| Compound | Case | Method | Remark | Ea for permeation (highest transition state on the easiest route through the glass vs. the free gas) [eV] | Diffusion barrier (highest point on the lowest-barrier path through the glass, relative to the lowest-energy site) [eV] |
|---|---|---|---|---|---|
| SiO2 in non-crystalline form | one H2O molecule, at the bottleneck in one periodic cell, closest contact 2.01 Å between O of the gas and Si of the glass, opening centred 1.96 Å from the nearest atom of the undisturbed structure | r²SCAN on r²SCAN+rVV10 geometries | the same calculation in r2SCAN+rVV10 missed its lab check on average over such films; a learned potential made the glass; what the saddle joins is unconfirmed; the barrier is only a lower bound for its path | 0.31 | 0.61 |